Calculated properties

oxygen vacancy with incorporated hydrogen near the interface between amorphous La2O3 and the amorphous SiO2 beneath it, 0.5 Å into the amorphous La2O3 from interface 1 by HISS (remark: one site in one model; includes a wider rearrangement of the stack; the same calculation in HSE06 missed its lab check) => ε(+1/-1) − E_VBM, a-La2O3 4.21 eV
oxygen vacancy (V_O) close to the interface between amorphous La2O3 and amorphous HfO2, 1.3 Å into the amorphous HfO2 from interface 1, at a site bonded to 3 Hf + 1 La by HSE06 (remark: one site in one model; the glass itself may hold the carrier; not converged with the cell's size; this method missed its lab check) => ε(0/-2) − E_VBM, a-La2O3 4.17 eV, E_CBM(a-La2O3) − ε(0/-2) 0.56 eV, ε(0/-2) − E_VBM, a-HfO2 4.85 eV, E_CBM(a-HfO2) − ε(0/-2) 0.71 eV